First-principles data

formula	symmetry	case	experimental value	theory	remark	result
CoCuC<sub>8</sub>N<sub>12</sub>	Cmmm	-	-	PBEsol+SOC	not the ground state; doubtful	largest local spin magnetic moment μ<sub>spin</sub> 0.976 μ_B
CuF3	P6322	neutral F vacancy, 24-atom cell	-	r2SCAN	-	largest local spin magnetic moment μ<sub>spin</sub> 1.145 μ_B
Bi<sub>2</sub>MnNiO<sub>6</sub>	P2<sub>1</sub>/c	-	-	r2SCAN	-	largest local spin magnetic moment μ<sub>spin</sub> 2.750 μ_B
Cu<sub>2</sub>FeAlO<sub>4</sub> (10-10) surface	P-3m1	4.9 Å film	-	r2SCAN	-	largest local spin magnetic moment μ<sub>spin</sub> 3.868 μ_B
CoAs2O6	P-31m	(11-20) surface, 7.2 Å film	-	HISS	not the ground state	largest local spin magnetic moment μ<sub>spin</sub> 2.727 μ_B
Cs<sub>2</sub>AuMnBr<sub>6</sub>	I4/mmm	-	-	r2SCAN	-	largest local spin magnetic moment μ<sub>spin</sub> 4.012 μ_B
CrTi<sub>2</sub>ZrN<sub>4</sub>	P4/mmm	niobium dopant on a zirconium site (NbZr), 1 in 4	-	HSE06	-	largest local spin magnetic moment μ<sub>spin</sub> 2.580 μ_B
Ba<sub>2</sub>MnCrP<sub>4</sub>O<sub>14</sub>	P1	-	-	r2SCAN	-	largest local spin magnetic moment μ<sub>spin</sub> 4.561 μ_B; BaCrP<sub>2</sub>O<sub>7</sub>–BaMnP<sub>2</sub>O<sub>7</sub> mixing energy (P-1 endmembers as reference) 2.195 meV per atom
NaHoS2	R-3m	(10-10) surface, 4.5 Å film	-	r2SCAN	not the ground state; doubtful: the cell isn't fully relaxed	largest local spin magnetic moment μ<sub>spin</sub> 3.929 μ_B
Br4Cl2RuTl2	C2/m	(001) surface, 11.7 Å film	-	HISS	-	largest local spin magnetic moment μ<sub>spin</sub> 1.620 μ_B
Hf2VSnS8	P2/m	sheet, 2 layers	-	r2SCAN	-	largest local spin magnetic moment μ<sub>spin</sub> 1.079 μ_B
LaTaGe	-	(100) film, about 8 Å thick (on the ordered crystal's own axes), with Ce for the outermost La	-	HSE06	-	largest local spin magnetic moment μ<sub>spin</sub> 1.077 μ_B
FeTaNbO<sub>6</sub>	Cm	-	-	r2SCAN	-	largest local spin magnetic moment μ<sub>spin</sub> 3.644 μ_B; FeNb<sub>2</sub>O<sub>6</sub>–FeTa<sub>2</sub>O<sub>6</sub> mixing energy (C2/m endmembers as reference) -0.701 meV per atom
copper(II) metasilicate	P2<sub>1</sub>/m	-	-	rev-vdW-DF2	not the ground state	largest local spin magnetic moment μ<sub>spin</sub> 0.634 μ_B
HfZr<sub>2</sub>Cr<sub>2</sub>N<sub>5</sub> (001) surface	C2/m	9.8 Å film	-	PBEsol	doubtful: the result may have an error that comes from the set-up or the analysis	largest local spin magnetic moment μ<sub>spin</sub> 2.229 μ_B
EuFCl (100) surface	P4/nmm	4.0 Å film	-	HSE06	-	largest local spin magnetic moment μ<sub>spin</sub> 6.728 μ_B
CrAs2	Pnn2	-	-	PBEsol	-	largest local spin magnetic moment μ<sub>spin</sub> 2.106 μ_B
caesium nickel bromide	P6<sub>3</sub>/mmc	-	-	PBEsol	-	largest local spin magnetic moment μ<sub>spin</sub> 1.370 μ_B
NiMoO4	Cmcm	(110) surface, 9.4 Å film	-	optB88-vdW	-	largest local spin magnetic moment μ<sub>spin</sub> 1.635 μ_B
Sc<sub>5</sub>Co<sub>4</sub>Sn (110) surface	P4/mmm	4.3 Å film	-	HSE12s	doubtful	largest local spin magnetic moment μ<sub>spin</sub> 2.113 μ_B
CaMnOS	Cmc21	(100) surface, 3.7 Å film	-	r2SCAN+rVV10	not the ground state	largest local spin magnetic moment μ<sub>spin</sub> 3.985 μ_B
nickelous chloride	P6<sub>3</sub>mc	-	NiCl2 (CdCl2 type, R-3m): ordered moment = 2.11 μB (for Ni)	MGGAC	-	largest local spin magnetic moment μ<sub>spin</sub> 1.640 μ_B
BaV<sub>2</sub>MoO<sub>8</sub>	C2/m	-	-	BEEF-vdW	doubtful	largest local spin magnetic moment μ<sub>spin</sub> 1.238 μ_B
K2NiO2	I4/mmm	(110) surface, 5.5 Å film	-	HSE06	-	largest local spin magnetic moment μ<sub>spin</sub> 1.477 μ_B
NaSrLaF6	P3	neutral H interstitial, 27-atom cell	-	PBEsol	doubtful	largest local spin magnetic moment μ<sub>spin</sub> 0.739 μ_B
In<sub>2</sub>HfO<sub>5</sub>	-	thin (001)-oriented layer, about 11 Å thick (on the ordered crystal's own axes), with V for the outermost In	-	r2SCAN	-	largest local spin magnetic moment μ<sub>spin</sub> 1.825 μ_B
vanadium(III) oxyfluoride (100) surface	Pnma	10.5 Å film	-	MS1	-	largest local spin magnetic moment μ<sub>spin</sub> 1.926 μ_B
CsCrTe<sub>2</sub> (11-20) surface	R-3m	8.3 Å film	-	r2SCAN	-	largest local spin magnetic moment μ<sub>spin</sub> 3.492 μ_B
Mn<sub>2</sub>GeI<sub>6</sub>	P-31m	isolated sheet, 1 layer	-	HSE06	not the ground state	largest local spin magnetic moment μ<sub>spin</sub> 4.540 μ_B
CsRbLiDyBr<sub>6</sub>	Pmmm	-	-	r2SCAN	-	largest local spin magnetic moment μ<sub>spin</sub> 4.798 μ_B
HfMnO<sub>4</sub>	P2/c	-	-	r2SCAN+rVV10	not the ground state	largest local spin magnetic moment μ<sub>spin</sub> 2.573 μ_B
wolframite-type magnesium wolframate	-	manganese dopant on a magnesium site (MnMg), 1 in 4	-	r2SCAN+rVV10	doubtful: differences from other cells or methods may come from unequal k-meshes, smearings or other settings	largest local spin magnetic moment μ<sub>spin</sub> 4.233 μ_B